Calculated properties

monoclinic tungsten vanadium silicide W₃VSi₈ (No. 10) / PET-OMAD-S (machine-learned potential) (remark: without LO-TO splitting) / highest-frequency Γ mode without LO–TO splitting: 423 1/cm
antiperovskite Gd₃AlC, +1% (001) biaxial strain, out-of-plane dimension fixed / DFT (LDA) / magnetic moment: 4.25 μB/atom